{"formula": "monoclinic Ga2O3", "case": "vacancy on the oxygen sublattice adjacent to gallium-site lithium, charge +2, spin 1, on the Ga site with 4 O at a mean 1.84 Å and the O site with 3 Ga at a mean 1.91 Å, about Cs symmetry, nucleus: Ga with 6 O at 1.92 to 2.06 Å, 2.02 Å from the atom with the most spin, mean of 2 alike", "xc": "DD-PBE0 on HSE06 geometries", "remark": "the isotropic part lacks core polarization", "isotropic hyperfine parameter a(⁶⁹Ga) [MHz]": -26.1, "⁶⁹Ga anisotropic hyperfine parameter b (A∥ = a + 2b) [MHz]": -0.24}
{"formula": "Ti diffusion along the Σ17 (530)[001] symmetric tilt grain boundary in bcc Mo", "xc": "DFT-PBEsol", "remark": "the same calculation in r2SCAN missed its lab check", "migration barrier of the Ti_Mo–V_Mo complex in the [001] direction [eV]": 1.74, "migration barrier of the Ti_Mo–V_Mo complex in the [3-50] direction [eV]": 1.82, "Em^[001] (Ti interstitial/interstitialcy) [eV]": 1.19}
{"formula": "the reaction Ir(C2H4)2(Cp)* + H* → Ir(C2H4)2* + CpH* on Ir(100)", "xc": "harmonic transition-state theory on rev-vdW-DF2", "remark": "this method missed its lab check on barriers; a bond is so stretched that an adsorbate may be little more than its pieces; only an estimate, as no saddle converged", "log10 of the site-normalized backward rate constant in s⁻¹ at unit coverages, 300 °C": -19.4}
{"formula": "cluster of 2 bismuth atoms on an octahedrally coordinated (1T) SnS2 monolayer", "case": "lowest form found, unreacted with the surface", "xc": "DFT-PBEsol", "remark": "the same calculation in r2SCAN+rVV10 missed its lab check; the intact adatom is only metastable", "energy gain per atom on clustering of isolated adatoms (positive if clustering is favorable) [eV]": 0.49, "detachment energy of one atom to an isolated adatom [eV]": 0.97}
{"formula": "decomposition CH2CCHCC* → CH2CCH* + C2* on CuAl(001) in its η2 phase (Al/Cu-terminated, axes b < c < a)", "xc": "rev-vdW-DF2", "remark": "this method missed its lab check; the surface itself rearranges", "activation barrier relative to the adsorbed reactant [eV]": 1.75}
{"formula": "cleavage of the Y–O bond by H3PO4 in water for the YF2(H2O)-OY(OH)2(H2O) cluster model of Y2O3", "case": "3 further explicit waters, etchant at 1 mol/L, a path on which the metal first binds the new group", "xc": "ωB97M-V/SMD//B3LYP-D4", "remark": "this method missed its lab check; includes the metal's uptake of water; the metal may hold too few waters; forms with a further bridge, which can be much lower, were left out", "reactant-complex free energy at 25 °C, referenced to the free reactants [kJ mol⁻¹]": -142.8, "ΔG‡(TS1) vs. separated reactants (Y–O formation, 25 °C) [kJ mol⁻¹]": -138.9, "Gibbs free energy of the first intermediate (bond intact, new non-water ligand on the metal) relative to the separated reactants at 25 °C [kJ mol⁻¹]": -181.3, "Gibbs free energy of TS2 (Y–O bond formation) relative to the separated reactants at 25 °C [kJ mol⁻¹]": -166.9, "second-intermediate free energy referenced to the free reactants (bond not yet broken, entering group other than water bonded to the metal, 25 °C) [kJ mol⁻¹]": -188.2, "ΔG of the product complex vs. separated reactants (25 °C) [kJ mol⁻¹]": -146.2}
{"formula": "gaseous SnCl4(PMe3)", "case": "name: tetrachloro(trimethylphosphine)tin", "xc": "binary-encounter-Bethe (BEB) theory on G0W0 levels//ωB97X-D3(BJ)", "remark": "not checked against measurements", "electron kinetic energy at the ionisation cross-section peak (E_peak) [eV]": 66}
{"formula": "amorphous InGaZnO4", "case": "O atom (bonded to 1 In, 1 Ga and 1 Zn; 3.02 Å from the defect) at interstitial H (charge -1; as H on metal; nearest metals In at 1.8 Å, In at 2.2 Å, Zn at 2.4 Å, Ga at 3.1 Å and Ga at 3.3 Å)", "xc": "HSE06 on r2SCAN geometries", "remark": "such values missed their lab check; a learned potential made the glass; usually not the lowest form at this charge; includes a lasting rearrangement of the glass", "¹⁷O quadrupolar coupling constant C_Q [MHz]": 5.51}